Computed values

Mg2Pd4Sr3 in C2/m by r2SCAN => electrons per atom (filled shells, Pd 4d) 9.7, band centre from the Fermi level (filled shells, Pd 4d) -2.81 eV
BaScSb in P4/nmm by r²SCAN+rVV10 => electrons per atom (filled shells, Ba 5p) 6.0, band centre from the Fermi level (filled shells, Ba 5p) -14.36 eV, electrons per atom (filled shells, Sc 3d) 1.9, band centre from the Fermi level (filled shells, Sc 3d) -1.61 eV, electrons per atom (filled shells, Sb 5s) 1.7, band centre from the Fermi level (filled shells, Sb 5s) -9.66 eV
AsCu2S3 in Cc by r2SCAN => electrons per atom (filled shells, Cu 3d) 9.6, band centre from the Fermi level (filled shells, Cu 3d) -2.20 eV, electrons per atom (filled shells, As 4s) 1.8, band centre from the Fermi level (filled shells, As 4s) -10.79 eV, electrons per atom (filled shells, As 4p) 2.7, electrons per atom (filled shells, S 3p) 4.7
Mg2Se6Tl2U in C2/m by r²SCAN+rVV10 => electrons per atom (filled shells, Tl 6s) 1.9, band centre from the valence band top (filled shells, Tl 6s) -4.01 eV, electrons per atom (filled shells, Tl 6p) 1.0, electrons per atom (filled shells, U 6d) 2.9, electrons per atom (filled shells, U 5f) 2.8, band centre from the valence band top (filled shells, U 5f) -0.91 eV
Cl8CsIn2Zr in P-1 by r²SCAN+rVV10 => electrons per atom (filled shells, Cl 3p) 5.4, band centre from the Fermi level (filled shells, Cl 3p) -4.25 eV
Cd2MgO6Os in P2_1/c by r2SCAN => electrons per atom (filled shells, Cd 4d) 9.9, band centre from the valence band top (filled shells, Cd 4d) -7.65 eV, electrons per atom (filled shells, Os 5d) 5.0, band centre from the valence band top (filled shells, Os 5d) -5.23 eV, electrons per atom (filled shells, O 2p) 5.1, band centre from the valence band top (filled shells, O 2p) -3.67 eV
CKO7PV in P2_1 by r²SCAN+U => electrons per atom (filled shells, P 3p) 1.0, band centre from the valence band top (filled shells, P 3p) -5.95 eV, electrons per atom (filled shells, O 2p) 4.9, band centre from the valence band top (filled shells, O 2p) -3.50 eV
Ni4P4Sc3 in Immm by r2SCAN => electrons per atom (filled shells, Sc 3d) 2.1, band centre from the Fermi level (filled shells, Sc 3d) -3.09 eV, electrons per atom (filled shells, Ni 3d) 8.9, band centre from the Fermi level (filled shells, Ni 3d) -2.50 eV, electrons per atom (filled shells, P 3p) 3.9, band centre from the Fermi level (filled shells, P 3p) -4.91 eV